Simulation summary

Task: estimate the PBEsol result for As2 Be1 (space group C2/c).
Answer: volume 18.8 Å³/atom

Task: estimate the HSE06+D3 result for C6H8N10O10 (space group P-1) (biaxial ε_∥ = +1.6%, (010) plane).
Answer: theoretical smallest direct gap 3.634 eV, energy relative to the unstrained cell 0.111 meV/atom and mean in-plane stress, positive in tension 0.585 GPa

Q: What does PET-OMat-S (machine-learned potential) give for Cd1 Co1 Fe1 (space group P3m1)?
A: The elastic constant C11 is 186.5 GPa, the elastic constant C12 is 105.9 GPa, the elastic constant C13 is 66.28 GPa, the elastic constant C33 is 201.3 GPa and the elastic constant C44 is 10.59 GPa.

Task: estimate the r2SCAN result for Bi1 Ca2 Sb3 Sn4 (space group Pm) (under an applied pressure of 8 GPa) (remark: doubtful).
Answer: density of states within about 0.2 eV of the Fermi level 0.329 states/eV per atom

Task: estimate the MGGAC result for Fe1 La2 O6 Zn1 (space group R-3).
Answer: magnetic moment 0.40 μB/atom

Q: What does BLYP give for C1 Cd1 F1 O3 Rb1 (space group P-6m2)?
A: The formation energy is -1.76 eV/atom.

Task: estimate the PBEsol result for Co1 In2 Sn1 (space group F-43m).
Answer: density of states within about 0.2 eV of the Fermi level 0.991 states/eV per atom and mean Fermi velocity 4.001 10⁵ m/s

Task: estimate the r2SCAN result for C1 Si7 (space group Pm) ((100) biaxial strain, ε_∥ = +3%, ε_⊥ = 0).
Answer: density of states within about 0.2 eV of the Fermi level 0.048 states/eV per atom, energy relative to the unstrained cell 25.05 meV/atom and mean in-plane stress, positive in tension 7.266 GPa